the gas-phase silylation Mo(CH2CHCH2)Cp(CO)2 + Si2H6 → Mo(SiH3)Cp(CO)2 + SiH3CH2CHCH2 was studied in ωB97M-V//ωB97X-D3(BJ) (remark: not checked against measurements), where its molar reaction enthalpy ΔrH at T = 298 K equals 35.8 kJ mol⁻¹, its reaction free energy ΔG at 100 °C and 1 bar equals 20.4 kJ mol⁻¹, its reaction free energy ΔG at 200 °C and 1 bar equals 16.7 kJ mol⁻¹, its reaction free energy ΔG at 300 °C and 1 bar equals 13.1 kJ mol⁻¹ and its reaction free energy ΔG at 400 °C and 1 bar equals 9.5 kJ mol⁻¹.
Within PW6B95-D3(BJ)//ωB97X-D3(BJ), the gas-phase ligand-exchange reaction Zn(C2H5)2 + Al(CH3)3 → Zn(C2H5)(CH3) + Al(C2H5)(CH3)2 (remark: not checked against measurements) is found to have a molar reaction enthalpy ΔrH at T = 298 K of -2.8 kJ mol⁻¹.
Within PBE0-D3(BJ)//ωB97X-D3(BJ), the gas-phase protolysis Pt(CH3)2(cod) + HCl → Pt(CH3)(cod)Cl + CH4 (cod: 1,5-cyclooctadiene) (remark: the same calculation in ωB97M-V missed its lab check on transition metals' reaction enthalpies) is found to have a molar reaction enthalpy ΔrH at T = 298 K of -123.7 kJ mol⁻¹.
the gas-phase reaction TiF3 → TiF2 + F was studied in ωB97M(2)//PBE0-D3(BJ), where its enthalpy change for the reaction at 298 K equals 616.6 kJ mol⁻¹.
gas-phase H2 activation by CuCl through oxidative addition to yield CuH2Cl was studied in r2SCAN-D4//ωB97X-D3(BJ) (remark: the same calculation in ωB97M-V missed its lab check on transition metals' reaction enthalpies; a species has a lower, rearranged form; a species is a high-lying triplet, not what would really form), where its molar reaction enthalpy ΔrH at T = 298 K equals 180.1 kJ mol⁻¹.
the gas-phase reaction AlH3 → AlH2 + H was studied in PBE0-D3(BJ) (remark: not checked against measurements), where its enthalpy change for the reaction at 298 K equals 333.3 kJ mol⁻¹ and its entropy change on reaction at a temperature of 298 K and a pressure of 1 bar equals 121 J/(mol K).
the protonolysis reaction Si(CH3)4(g) + HCl(g) → SiCl(CH3)3(g) + CH4(g) was studied in PBE0-D3(BJ)//ωB97X-D3(BJ), where its molar reaction enthalpy ΔrH at T = 298 K equals -113.4 kJ mol⁻¹.
Within CCSD(T)//ωB97X-D3(BJ), the protonolysis reaction MoO2Br2(g) + HCOOH(g) → MoO2(HCOO)Br(g) + HBr(g) (remark: the same calculation in ωB97M-V missed its lab check on transition metals' reaction enthalpies) is found to have a molar reaction enthalpy ΔrH at T = 298 K of 23.6 kJ mol⁻¹.
Within ωB97M-V//PBE0-D3(BJ), the gas-phase reaction Al(CH3)3 → Al(CH2)(CH3) + CH4 (remark: not checked against measurements) is found to have an enthalpy change for the reaction at 298 K of 261.3 kJ mol⁻¹.
the gas-phase reaction CH3CH(CH3)NCHCHO → CH3CHCH2 + NHCHCHO was studied in r2SCAN+rVV10//PBE0-D3(BJ) (remark: not checked against measurements), where its enthalpy change for the reaction at 298 K equals 106.1 kJ mol⁻¹.
the gas-phase reaction GaH2(OMe) → GaH3 + HCHO was studied in CCSD(T)//PBE0-D3(BJ) (remark: not checked against measurements), where its ΔH(298 K) of reaction equals 150.5 kJ mol⁻¹.
Within CCSD(T)//ωB97X-D3(BJ), the formation of Rh(CO)2 and CH3Cl from RhCl(CO)2 and CH3 via gas-phase abstraction (remark: the same calculation in ωB97M-V missed its lab check on transition metals' reaction enthalpies) is found to have a molar reaction enthalpy ΔrH at T = 298 K of 30.7 kJ mol⁻¹.